amorphous InGaZnO4 with a low mass density of 5.24 g cm⁻³, O atom (bonded to 3 In and 1 Zn; 2.65 Å from the defect) at interstitial H (charge -1; as H on metal; nearest metals Zn at 1.7 Å, Zn at 1.8 Å, In at 3.1 Å, In at 3.4 Å and Zn at 3.7 Å)
functional: DFT-r2SCAN
remark: such values missed their lab check; a learned potential made the glass; the structure isn't a minimum in HSE06; usually not the lowest form at this charge; includes a lasting rearrangement of the glass
quadrupole coupling C_Q of ¹⁷O: -2.31 MHz
field-gradient asymmetry η: 0.66